Computed values

Within revTPSS, TiNbAl6 (C2/m) (remark: doubtful: it includes the strain energy of another functional's geometry) is found to have an enthalpy of formation of -0.42 eV atom⁻¹.

Within r2SCAN, Pt6FeCr (P4/mmm) (+1.6% biaxial strain in the (110) plane) is found to have a lattice strain Δd/d0 of the (110) planes of -1.929 %.

Al2Mo (I4/mmm) was studied in LDA, where its lowest zone-center optical phonon frequency (negative if imaginary) equals 250.2 1/cm.

GaAlCr4 (P4/nmm) was studied in HSE06, where its volume per atom equals 12.2 Å3/atom.

Ba2Mg2AgAu3Zn2 (C2) was studied in PBEsol, where its density of states N(E) averaged over approximately EF ± 0.2 eV equals 0.443 states/eV per atom.

AuMgP (P63/mmc) was studied in LDA (VWN), where its density of states N(E) averaged over approximately EF ± 0.2 eV equals 0.214 states/eV per atom.

cadmium hafnate (R-3) was studied in HSE06, where its CBM effective mass equals 0.43 m_0.

Within HSE06, cubic TaPb2ScO6 (at 6 GPa) is found to have a calculated band-gap energy of 3.66 eV.

Within PBEsol, AlBSb2 (R3m) (+1.5% biaxial strain in the (10-10) plane) is found to have a calculated band-gap energy of 0.00 eV.

Within PBEsol+DMFT, TaMnBa2O6 (Fm-3m) (on the lattice of Ba2YbTaO6) is found to have a largest paramagnetic-state d-shell local moment at long times of 3.973 Bohr magnetons and a largest instantaneous d-shell magnetic moment of 4.044 Bohr magnetons.

Li4MnTe4 (I-42m) was studied in HSE06, where its magnetic moment equals 0.33 Bohr magnetons per atom.

IrRh2Fe3Pt2 (Fmmm) was studied in MACE-MPA-0 (machine-learned potential), where its lowest zone-center optical phonon frequency (negative if imaginary) equals 74.75 1/cm.

OsCdH6 (R-3) was studied in PBEsol (remark: doubtful: the cells may be in different spin or electronic states, so their differences needn't come from the stated change), where its density of states N(E) averaged over approximately EF ± 0.2 eV equals 0.439 states/eV per atom.

Pt5NiGe3 (Amm2) was studied in SevenNet-l3i5 (machine-learned potential), where its bulk elastic modulus equals 171 GPa.

Within PET-MAD-S 1.6+D3(BJ) (machine-learned potential), antimony selenoiodide (Pnma) (+0.75% biaxial strain in the (001) plane) is found to have a strain energy per atom of 0.400 meV per atom and a mean in-plane stress σ∥ (positive = tensile) of 0.262 GPa.

Within PET-OMat-S (machine-learned potential), Cs2NiF5 (P4/mmm) is found to have a Voigt–Reuss–Hill shear modulus of 13.37 GPa, a Hill Young's modulus EH of 33.66 GPa, a highest Gamma-point phonon wavenumber of the calculated cell of 546.3 1/cm, a polycrystalline Poisson's ratio ν (Hill average) of 0.258, an aggregate compressional wave velocity VP of 3.206 km s⁻¹ and an isotropic aggregate VS of 1.830 km s⁻¹.